Simulation summary

SCAN run on Al2AsSb [Pmn21] finished: hole conductivity effective mass (directional harmonic mean) = 0.331 m_e
DFT-PBEsol run on Na2LaAgI6 [P-3m1] (remark: doubtful) finished: hole conductivity effective mass (directional harmonic mean) = 3.174 m_e
LAK run on Rb3AgI2 [Immm] finished: hole conductivity effective mass (directional harmonic mean) = 1.878 m_e
TASK run on CaGa2Te4 [Cccm] finished: hole conductivity effective mass (directional harmonic mean) = 0.478 m_e
DFT-PBEsol run on NaLiBaSnO4 [I-4] finished: hole conductivity effective mass (directional harmonic mean) = 1.925 m_e, Hill shear modulus = 29.27 GPa, Young's modulus E in the Hill approximation = 76.89 GPa, ω_max(Γ) of the simulation cell = 618.6 1/cm, ΔE_mix vs. I-42m Li2BaSnO4 and I-42m Na2BaSnO4 = -12.59 meV atom⁻¹, VRH Poisson's ratio = 0.313
DFT (r2SCAN) run on GaAlB2N4 [Cm] finished: hole conductivity effective mass (directional harmonic mean) = 0.637 m_e
TASK run on AgBO2 [I-42d] (remark: doubtful) finished: hole conductivity effective mass (directional harmonic mean) = 2.295 m_e
DFT (r2SCAN) run on Ga3Al4Sb7 [I-4m2] finished: hole conductivity effective mass (directional harmonic mean) = 0.145 m_e
DFT (LDA) run on InBiTe2 [R3m] finished: hole conductivity effective mass (directional harmonic mean) = 0.194 m_e
hybrid DFT (HSE06) run on Cs2HfCl4Br2 [I4/mmm] (remark: doubtful) finished: hole conductivity effective mass (directional harmonic mean) = 1.512 m_e
DFT-PBEsol run on Sr2AuP [R3m] (remark: doubtful) finished: hole conductivity effective mass (directional harmonic mean) = 1.592 m_e
TASK run on YClBr2 [C2/m] finished: hole conductivity effective mass (directional harmonic mean) = 1.819 m_e